{"compound": "gas-phase ligand exchange via proton transfer RuCl₄ + HN(CH₃)₂ → Ru(N(CH₃)₂)Cl₃ + HCl", "method": "ωB97X-D3(BJ)", "remark": "a ground state's spin is unsure", "activation entropy at 298 K and 1 bar (from separated reactants, singlet path) [J/(mol K)]": -166.6, "zero-point contribution to the activation enthalpy (from separated reactants, singlet path) [kJ/mol]": -7.8}
{"compound": "reaction of WBr₃Cl₂ with HCl to form WBr₂Cl₃ and HBr in the gas phase", "method": "ωB97X-D3(BJ)", "activation entropy at 298 K and 1 bar (from separated reactants, doublet path) [J/(mol K)]": -158.6, "zero-point contribution to the activation enthalpy (from separated reactants, doublet path) [kJ/mol]": -2.9}
{"compound": "oxidative addition of PH₃ to Ir(acac)(CO)₂ to form IrH(acac)(PH₂)(CO)₂ in the gas phase", "system": "acac: acetylacetonate", "method": "ωB97X-D3(BJ)", "activation entropy at 298 K and 1 bar (from separated reactants, singlet path) [J/(mol K)]": -142.1, "zero-point contribution to the activation enthalpy (from separated reactants, singlet path) [kJ/mol]": -0.2}
{"compound": "gas-phase ligand exchange via proton transfer SnCl₄ + CH₃CH(CH₃)OH → Sn(CH₃CH(CH₃)O)Cl₃ + HCl", "method": "ωB97X-D3(BJ)", "activation entropy at 298 K and 1 bar (from separated reactants, singlet path) [J/(mol K)]": -170.1, "zero-point contribution to the activation enthalpy (from separated reactants, singlet path) [kJ/mol]": -9.1}
{"compound": "gas-phase abstraction Al(CH3CH(CH3)O)(CH3)2 + F → Al(CH3CH(CH3)O)(CH2)(CH3) + HF", "method": "ωB97X-D3(BJ)", "activation entropy at 298 K and 1 bar (from separated reactants, doublet path) [J/(mol K)]": -141.8, "zero-point contribution to the activation enthalpy (from separated reactants, doublet path) [kJ/mol]": -5.2}
{"compound": "the gas-phase abstraction SiH2Cl2 + GeH3 → SiH2Cl + GeH3Cl", "method": "ωB97X-D3(BJ)", "activation entropy at 298 K and 1 bar (from separated reactants, doublet path) [J/(mol K)]": -146.2, "zero-point contribution to the activation enthalpy (from separated reactants, doublet path) [kJ/mol]": 5.9}
{"compound": "the gas-phase protolysis Al(C2H5)3 + CH3CH2OH → Al(CH3CH2O)(C2H5)2 + C2H6", "method": "ωB97X-D3(BJ)", "activation entropy at 298 K and 1 bar (from separated reactants, singlet path) [J/(mol K)]": -181.8, "zero-point contribution to the activation enthalpy (from separated reactants, singlet path) [kJ/mol]": -1.4}
{"compound": "gas-phase reaction MoCp2 + Si(OH)(NH2)3 → MoH(OSi(NH2)3)Cp2", "system": "second reactant: a molecular model of a silanol on nitride; surface modeled: silicon nitride", "method": "ωB97X-D3(BJ)", "activation entropy at 298 K and 1 bar (from separated reactants, triplet path) [J/(mol K)]": -199.7, "zero-point contribution to the activation enthalpy (from separated reactants, triplet path) [kJ/mol]": -0.9}
{"compound": "gas-phase abstraction Mo((CH3)3CN)2(N(CH3)2)2 + OH → Mo(CH3C(CH2)(CH3)N)((CH3)3CN)(N(CH3)2)2 + H2O", "method": "ωB97X-D3(BJ)", "activation entropy at 298 K and 1 bar (from separated reactants, doublet path) [J/(mol K)]": -158.8, "zero-point contribution to the activation enthalpy (from separated reactants, doublet path) [kJ/mol]": -3.8}
{"compound": "reaction of Mo(OH)₃F₃ with H₂O to form Mo(OH)₄F₂ and HF in the gas phase", "method": "ωB97X-D3(BJ)", "activation entropy at 298 K and 1 bar (from separated reactants, singlet path) [J/(mol K)]": -162.7, "zero-point contribution to the activation enthalpy (from separated reactants, singlet path) [kJ/mol]": 10.2}
{"compound": "gas-phase abstraction pathway from MoCl₄ + SiCl₃ to MoCl₃ + SiCl₄", "method": "ωB97X-D3(BJ)", "activation entropy at 298 K and 1 bar (from separated reactants, quartet path) [J/(mol K)]": -183.2, "zero-point contribution to the activation enthalpy (from separated reactants, quartet path) [kJ/mol]": 3.5}
{"compound": "Ir(CO)₄ + OH abstraction channel of the gas-phase O + IrH(CO)₄ reaction", "method": "ωB97X-D3(BJ)", "activation entropy at 298 K and 1 bar (from separated reactants, triplet path) [J/(mol K)]": -104.5, "zero-point contribution to the activation enthalpy (from separated reactants, triplet path) [kJ/mol]": -3.5}
{"compound": "gas-phase ligand exchange Al(CH3CH(CH3)O)(CH3)2 + SiCl(CH3)3 → Al(CH3)2Cl + Si(CH3)3(OCH(CH3)2)", "method": "ωB97X-D3(BJ)", "activation entropy at 298 K and 1 bar (from separated reactants, singlet path) [J/(mol K)]": -223.0, "zero-point contribution to the activation enthalpy (from separated reactants, singlet path) [kJ/mol]": 8.5}
{"compound": "bimolecular gas-phase exchange GeH₄ + SiH₂I₂ → GeH₃I + SiH₃I", "method": "ωB97X-D3(BJ)", "activation entropy at 298 K and 1 bar (from separated reactants, singlet path) [J/(mol K)]": -131.8, "zero-point contribution to the activation enthalpy (from separated reactants, singlet path) [kJ/mol]": 4.5}
{"compound": "gas-phase protolysis MoH2(EtCp)2 + HCOOH → MoH(EtCp)2(HCOO) + H2", "method": "ωB97X-D3(BJ)", "activation entropy at 298 K and 1 bar (from separated reactants, singlet path) [J/(mol K)]": -171.1, "zero-point contribution to the activation enthalpy (from separated reactants, singlet path) [kJ/mol]": -9.5}
{"compound": "gas-phase reaction Mo(MeCp)(CO)(NO) + Si(OH)(CH3)(OSiH3)2 → MoH(OSi(CH3)(OSiH3)2)(MeCp)(CO)(NO)", "system": "second reactant: a molecular model of a silanol beside a methyl; surface modeled: a low-k organosilicate", "method": "ωB97X-D3(BJ)", "activation entropy at 298 K and 1 bar (from separated reactants, singlet path) [J/(mol K)]": -220.9, "zero-point contribution to the activation enthalpy (from separated reactants, singlet path) [kJ/mol]": -5.3}